Simulation summary

Q: What does r2SCAN+D4 give for Bi1 Li6 Te2 [P-3m1, No. 164]?
A: The net magnetic moment μ is 0.03 Bohr magnetons per atom.

Q: What does r2SCAN, for one domain at 0 K give for Ba3 O5 Ti1 [Amm2, No. 38]?
A: The abs(d33) is 22.5 pC/N.

Task: estimate the r2SCAN+DMFT at 600 K with a fixed double counting, paramagnetic, with an assumed rate for phonons result for CoGa [P-31m].
Answer: DMFT-calculated specific electrical resistance at 600 K 105 micro-ohm cm

Task: estimate the r2SCAN+rVV10 result for Cs1 F4 H2 K1 Mg2 [I4/mmm, No. 139].
Answer: net magnetic moment μ 0.00 Bohr magnetons per atom

Task: estimate the Boltzmann equation in the hybrid HSE06+D3 result for tungstenite (WS2) [P6_3/mmc, No. 194] (temperature: 300).
Answer: average lattice thermal conductivity at 300 K from the Boltzmann transport equation (HSE06) 151.01 W/mK, lowest principal lattice thermal conductivity (LTC) at 300 K from an HSE06 phonon BTE calculation 7.91 W/mK, κL,max/κL,min at 300 K (HSE06, BTE) 28.14, avg. phonon linewidth/frequency (300 K, BTE, HSE06) 0.11 % and fractional contribution of the wave-like channel to κph at T = 300 K (BTE, HSE06 force constants) 0.02 %
As measured, it has a thermal conductivity of 53 W/(m K) (bilayer).

Q: What does r2SCAN+rVV10 give for Pt1 Se1 Te1 [R3m, No. 160]?
A: The density is 8.97 g/cm^3, the decomposition energy (negative if stable) is 41 meV/atom, the cohesive energy is 4.17 eV atom⁻¹ and the DOS at the Fermi level is 0.17 per eV per atom.

Task: estimate the HSE result for O12 Ra4 Sn1 Ti2 Zr1 [P6_3mc, No. 186].
Answer: heat of formation -2.94 eV atom⁻¹

Q: What does r2SCAN, Reuss's bound at 300 K give for Cu10 Hf7 [Cmce, No. 64]?
A: The bulk modulus (Reuss bound) at 300 K calculated with r²SCAN is 141.4 GPa.